Computed values

1. Al2RhTa (P4/mmm), W(Ta) center, 1 in 8: TPSS electronic density of states near the Fermi level (within about 0.4 eV) 0.362 states/eV per atom
2. AgBa2Zn3 (Fmmm), Li(Ag) center, 1 in 4: LDA electronic density of states near the Fermi level (within about 0.4 eV) 0.668 states/eV per atom
3. ScTi2Ni3 (P4/mmm): OFR2 electronic density of states near the Fermi level (within about 0.4 eV) 0.996 states/eV per atom
4. La8Pd5Pt (I-4), neutral V(La) center (next to 3 Pd), 28-atom cell: PBEsol electronic density of states near the Fermi level (within about 0.4 eV) 0.903 states/eV per atom
5. AlMn2Zn (P4/mmm): PBEsol electronic density of states near the Fermi level (within about 0.4 eV) 0.689 states/eV per atom, electron spin polarization in an energy window around EF -52.64 %, largest atomic spin magnetic moment 2.299 μB, magnetocrystalline anisotropy energy (positive for an easy axis) -0.030 meV atom⁻¹, MAE density (easy axis if positive) -0.386 MJ/m³, orbital magnetic moment of the most magnetic element 0.025 μB
6. La2Ir2Cu (C2/m), neutral Cu vacancy, 30-atom cell: r2SCAN+SOC electronic density of states near the Fermi level (within about 0.4 eV) 0.594 states/eV per atom
7. GaNNb2 (P63/mmc): LDA electronic density of states near the Fermi level (within about 0.4 eV) 0.493 states/eV per atom
8. ordered MoAs0.5P0.5 (P-6m2), neutral Mo(As) center, 36-atom cell: HSE06 electronic density of states near the Fermi level (within about 0.4 eV) 0.343 states/eV per atom
9. ZrRh2Cu (P4/mmm), Pt substituting for Cu, 1 in 8: optPBE-vdW (remark: doubtful) electronic density of states near the Fermi level (within about 0.4 eV) 0.813 states/eV per atom
10. Ag2Au7 (P-31m): HSE06 electronic density of states near the Fermi level (within about 0.4 eV) 0.238 states/eV per atom
11. Ca3Ga3Ni (P-1): BLYP electronic density of states near the Fermi level (within about 0.4 eV) 0.661 states/eV per atom
12. tetragonal YC2 (I4/mmm), N substituting for C, 1 in 16: SCAN+rVV10 electronic density of states near the Fermi level (within about 0.4 eV) 0.242 states/eV per atom
13. Ni2Si2Zr (Fmmm): LDA electronic density of states near the Fermi level (within about 0.4 eV) 0.588 states/eV per atom
14. CoMoP (Pnma): LDA electronic density of states near the Fermi level (within about 0.4 eV) 0.688 states/eV per atom
15. LaCu2GeSi (I4mm), Al substituting for Si, 1 in 5: r2SCAN electronic density of states near the Fermi level (within about 0.4 eV) 0.304 states/eV per atom
16. ordered Si1.5Ge0.5C (P-4m2), neutral V(Ge) center, 48-atom cell: HSEsol (remark: doubtful) electronic density of states near the Fermi level (within about 0.4 eV) 0.136 states/eV per atom